Simulation summary

Crystal	Space group	Functional	Result
CaNaO₂	P4/mmm	r2SCAN	volume 13 Å³/atom
Al₃P₂As	P3m1	PBE+D3	lowest optical phonon at the zone centre (negative if imaginary) 78.54 cm⁻¹